LaW<sub>2</sub>N<sub>3</sub> (#123) by DFT-r2SCAN → ΔE<sub>f</sub> -1.00 eV atom⁻¹
YFe<sub>10</sub>Ge<sub>2</sub> (#139) by DFT-r2SCAN → theoretical density 7.45 g cm⁻³, decomposition energy ΔE<sub>d</sub> (compound minus competing phases) 52 meV atom⁻¹, atomisation energy per atom 4.64 eV atom⁻¹, density of states at the Fermi energy 0.66 per eV per atom
Mg2FeO3(OH)2 (P63/mmc) by r²SCAN+rVV10, by a search for non-collinear orders → net magnetisation with non-collinear spins allowed 0.00 μB per formula unit
ZrFe<sub>5</sub>Ge (#129) by DFT-r2SCAN → ΔE<sub>f</sub> -0.23 eV atom⁻¹
Ti<sub>5</sub>MnSb<sub>3</sub> (11-20) (#193) by DFT-r2SCAN → work function φ 4.16 eV
Ag<sub>3</sub>Sn<sub>2</sub>Te<sub>5</sub> (#166) by r²SCAN+rVV10 → mean atomic volume 26.6 Å^3/atom
LiMgCr6GaC3 (P312), double counting: fixed, bands: pbesol, kelvin: 600 by PBEsol+DMFT at 600 K with a fixed double counting, paramagnetic → band gap of the paramagnetic state from DMFT 0.0 eV, mass enhancement m*/m from DFT+DMFT 2.11, Sommerfeld coefficient γ per formula unit from DMFT 109.9 mJ/(mol K²), max. long-lived local moment m<sub>z</sub> (DMFT, PM phase) 1.05 Bohr magnetons, maximum root-mean-square z component of the instantaneous local moment in DMFT 2.27 Bohr magnetons
AgZn<sub>2</sub>InSe<sub>3</sub>S (#1) by r²SCAN+rVV10 → net magnetization 0.00 μB per atom
Sr3RuO5 (Pnnm) by DFT-r2SCAN (remark: the magnetic order is undecided) → net magnetization 0.22 μB per atom
MgNiPd<sub>2</sub> (112) (#123) by DFT-r2SCAN → work function φ 4.01 eV
Li<sub>3</sub>MoO<sub>4</sub>(OH) (#2) by DFT-HSE06 → computed minimum direct energy gap 4.55 eV, computed electronic band gap E<sub>g</sub> with SOC included 4.52 eV
CuMgSiO<sub>4</sub> (#84) by r²SCAN+U → computed E<sub>gap</sub> 2.29 eV